Computed values

Calculations on Hf2O (P-3m1) with PET-OMAD-S (machine-learned potential) yield a bulk modulus of 166 GPa.
With PET-OMat-S (machine-learned potential), we obtain for ZnNiFeTi (#216) a bulk modulus of 164 GPa.
With MACE-MPA-0 (machine-learned potential), we obtain for Cu$_3$V (#194) (at the lattice parameters of VPd$_3$) a bulk modulus of 51 GPa.
With SevenNet-0 (machine-learned potential), we obtain for rubidium hexafluorouranate(IV) (#189) a bulk modulus of 43 GPa.
Calculations on BaCa3O4 (Pm-3m) with rigid-ion Morse (force field) yield a bulk modulus of 88 GPa.
With r2SCAN+rVV10, we obtain for NbWMoSe6 (P3m1) (on the lattice of NbWMoS6) a bulk modulus of 105 GPa.
Calculations on In$_3$Ba$_7$O$_2$ (#65) with SevenNet-l3i5 (machine-learned potential) yield a bulk modulus of 27 GPa.
Calculations on AlPd$_4$La (#65) with DFT (PBEsol) yield a bulk modulus of 139 GPa.
With r2SCAN+D3(BJ), we obtain for TaWZr2S8 (P3m1) a bulk modulus of 50 GPa.
With PET-OMat-S (machine-learned potential), we obtain for IrTiO$_3$ (#166) a bulk modulus of 193 GPa.
With r2SCAN meta-GGA, we obtain for Pd$_3$Mo (#166) a bulk modulus of 207 GPa.
With r2SCAN meta-GGA, we obtain for Cd$_3$Mg$_3$Se$_4$Te$_2$ (#156) a bulk modulus of 46 GPa.
With PET-MAD-S 1.6 (machine-learned potential), we obtain for SrPb$_4$Te$_5$ (#166) a bulk modulus of 38 GPa.
Calculations on Zn$_3$Au$_8$ (#12) with r2SCAN meta-GGA yield a bulk modulus of 137 GPa.
With MACE-MPA-0 (machine-learned potential), we obtain for NaCa4Ta3O12 (Im-3m) a bulk modulus of 135 GPa.
Calculations on WPO5 (C2/c) with PET-MAD-S 1.6 (machine-learned potential) (remark: doubtful: it relaxed to a cell whose proportions differ from the given one's by over 8%) yield a bulk modulus of 76 GPa.
Calculations on Ba3Al3CdAu4 (Cm) with PET-MAD-S 1.6 (machine-learned potential) yield a bulk modulus of 37 GPa.
Calculations on Al$_5$RhNi$_2$ (#3) with SevenNet-l3i5 (machine-learned potential) yield a bulk modulus of 147 GPa.
Calculations on MnCuSn (Pnma) with PET-OMat-S (machine-learned potential) yield a bulk modulus of 72 GPa.
With PET-OMat-S (machine-learned potential), we obtain for TiCuSrH$_6$ (#216) a bulk modulus of 55 GPa.
Calculations on MgCs$_2$GeS$_4$ (#121) with DFT (PBEsol) yield a bulk modulus of 25 GPa.
With MACE-MPA-0 (machine-learned potential), we obtain for VRh$_3$As$_4$ (#6) a bulk modulus of 148 GPa.
With r2SCAN meta-GGA, we obtain for Mo2RhAl (P4/mmm) a bulk modulus of 230 GPa.
Calculations on AuSr$_2$Sb (#225) with PET-OMat-S (machine-learned potential) yield a bulk modulus of 37 GPa.